HSE06-D3(BJ)//r2SCAN+rVV10 run on a-Si2N2O slab carrying 1.7 NH2, 3.4 OH and 3.4 NH per nm² of surface, etch step (*NH)2(*O)Si(OH) + HF(g) + NH3(g) → (*NH)(*O)SiF(OH) + *NH2 + NH3(g) (HF breaking the Si-N back bond, with NH3 as the proton's relay), at the Si atom initially bonded to two O (1.62, 1.66 Å) and two N (1.70, 1.73 Å), 1.73 Å bond cleaved, 1.18 nm² surface cell (remark: not checked against measurements; a proton is already shared or passed in the adsorbed state; one patch of a glass that a learned potential made; one site of one small amorphous model; the surface is metastable, as it has a lower form) finished: coadsorption energy E_coads of both reactant molecules (negative = bound) = -1.74 eV
rev-vdW-DF2 run on the reaction SiH2Cl2* → SiHCl2* + H* on Co/Si-terminated CoSi(100) precovered with 8.5 Cl per nm², 1.17 nm² cell (remark: not checked against measurements; the surface itself rearranges; it may split as it lands) finished: ΔE_rxn (species adsorbed separately) = 0.84 eV
RPBE on rescaled r2SCAN geometries run on TaC (Fm-3m), Br trapped at a vacancy of C, Br next to 6 Ta and 12 C, including the vacancy's formation, Br taken from Br2 gas, removed C referred to the pure element (remark: not checked against measurements) finished: solution energy E_sol excluding zero-point energy = 5.78 eV, solution energy including r2SCAN zero-point energy = 5.82 eV
r2SCAN+rVV10 run on Ir(111), with a quarter layer of O in fcc hollows (2×2), gain peak (mostly the bend of CH bonded to two C and Ru; the lower in wavenumber of 2 such) in the infrared difference spectrum (after less before, reacting groups only, field normal to the surface, 20 cm-1 line width) of the step Ru(EtCp)2 → C14H17Ru* + H* (Ru(EtCp)2 dissociates at a C-H bond of an ethyl's CH3), 1.0 nm² cell (remark: not checked against measurements; the product may have lower forms) finished: IR band strength gained per cell, quoted for a single line with the same peak height = 1.4 km/mol
r2SCAN+rVV10 run on WF6 adsorbed on the clean Re(0001) surface, 0.95 intact molecules per nm² (remark: this method missed its lab check; partly dissociated, with a bond stretched by over 18%; at best metastable, as a reacted form is lower in r2SCAN+rVV10) finished: adsorption energy (negative if bound) = -1.26 eV
r2SCAN+rVV10 run on β-Si3N4(0001) with surface group densities of 6.0 nm⁻² for NH2 and 6.0 nm⁻² for NH, etch step (*N)2(*NH)SiCl + HF(g) → (*N)(*NH)SiClF + *NH (HF breaking the Si-N back bond (to *N)), in-plane cell area of 1.50 nm² (remark: not checked against measurements) finished: binding energy of the reactant to the surface (negative if bound) = -0.82 eV, energy of the product state with respect to the non-interacting reactants = 0.10 eV, product energy relative to the separated reactants at the best site found = -0.23 eV
harmonic transition-state theory on optB88-vdW//rev-vdW-DF2 run on reaction Rh(EtCp)(cod)* + O* → Rh(cyclo[C(CHCH3)CHCHCHCH])(cod)* + OH* on Rh(111) precovered with 7.6 O per nm², 1.57 nm² cell, cod: 1,5-cyclooctadiene (remark: the same calculation in rev-vdW-DF2 missed its lab check on clean surfaces' barriers; includes a transfer of charge that depends on the cell, and is probably overstated; the layer has a lower arrangement that the search missed; the search may have missed a lower arrangement of the layer; a lower minimum lies just before the saddle; may be too fast, as any rise to the separated fragments isn't counted) finished: log10 of the forward reaction rate per site in s⁻¹ at unit coverages and 200 °C = 6.1, log10 of the forward reaction rate per site in s⁻¹ at unit coverages and 300 °C = 7.2, log10 of the forward reaction rate per site in s⁻¹ at unit coverages and 400 °C = 8.1
RPBE on r2SCAN geometries run on B2 Zr1 (P6/mmm), iridium interstitial migration (remark: not checked against measurements) finished: barrier to migration parallel to the (001) plane = 3.55 eV, upper-bound activation energy for migration in three dimensions = 4.01 eV, ΔE (true interstitial − most stable form, on a host atom's site) = 3.44 eV, interstitial migration energy Em along a path that never takes a substitutional site = 0.54 eV